Computed values

[B2GP-PLYP-D3(BJ)//ωB97X-D3(BJ)] gas-phase dissociative ionization e⁻ + allyl → CH2=C=CH2⁺ + H + 2 e⁻, parent molecule: allyl radical (remark: not checked against measurements): reaction threshold energy from thermochemistry at 0 K = 11.88 eV
[GGA-PBEsol] Ba-site-substituted BaZrO₃ in the perovskite structure (1 Ca per 8 f.u.), zero applied stress (remark: not checked against measurements): relative energy ΔE referenced to 0.875 perovskite BaZrO₃ and 0.125 perovskite CaZrO₃ = 85.4 meV per formula unit
[PBE0-D3(BJ) on r²SCAN+rVV10 geometries] amorphous SiO2, reaction Si-O + H2O → Si-OH + H-O of one molecule with one Si-O bond, at one 1.63 Å bond picked as typical, with the attacked Si bonded to 4 O, and the leaving O to 2 Si at an angle of 126° to the bond (remark: a learned potential made the glass): calculated band gap at Γ of the host cell before the molecule is added = 8.25 eV, calculated Γ–Γ gap of the periodic cell at the reactant-complex geometry = 7.63 eV, calculated electronic gap of the cell at k = 0 in the transition state (TS) = 7.65 eV, calculated Γ-point electronic gap of the cell in the reaction's final state = 8.13 eV
[r²SCAN+SOC + Boltzmann transport with a constant mean free path] Ba5 Ga5 Sn1 (P-6m2), r²SCAN geometry (remark: the same calculation in r2SCAN missed its lab check; may not be converged): low-field ordinary Hall constant at 295 K for a field applied along the a direction (positive if hole-like) = 14.9 ×10⁻¹⁰ m³/C, ordinary weak-field Hall coefficient at 295 K with the field along the c axis (negative for electron-like carriers) = -3.94 ×10⁻¹⁰ m³/C, ordinary Hall effect (OHE) coefficient averaged over orientations at 295 K (weak field, negative for electrons) = 8.61 ×10⁻¹⁰ m³/C
[r²SCAN+rVV10] Cl-covered Si(001)-2×1 with rebonded SB steps, reaction SiH4(g) + Cl* → SiH3* + HCl(g) (exchange with a surface group; the two bonds swap partners) at a surface Si atom that is rebonded to a step, 4.73 nm² cell: R(Si-Si) in the transition-state geometry, new bond = 2.57 angstrom, transition-state interatomic distance of the H–Cl bond made in the reaction = 1.83 angstrom, d(Si–H) at the TS (bond cleaved) = 1.74 angstrom, d(Si–Cl) at the TS (bond cleaved) = 2.90 angstrom, minimum possible magnitude of the imaginary frequency at the saddle point = 554 cm^-1
[r²SCAN-D4//ωB97X-D3(BJ)] the gas-phase dissociation VO2Br → VO2 + Br (remark: not checked against measurements): bond dissociation energy at 0 K = 3.87 eV
[harmonic transition-state theory on RPBE//rev-vdW-DF2] the reaction CH2C* → CHC* + H* on Pt(111): lg(k_fwd/s⁻¹) at 200 °C = -2.0, lg(k_fwd/s⁻¹) at 300 °C = 0.7, lg(k_fwd/s⁻¹) at 400 °C = 2.7, log10 of the site-normalized backward rate constant in s⁻¹ at unit coverages, 300 °C = 7.8
[r²SCAN+rVV10//rev-vdW-DF2] the reaction SiBr3I* → SiBr3* + I* on Si-terminated hexagonal MoSi2(10-11) (remark: the same calculation in rev-vdW-DF2 missed its lab check; the surface itself rearranges): reaction barrier measured from the adsorbed reactant = 0.30 eV, transition-state energy relative to the gas-phase reactant = -0.32 eV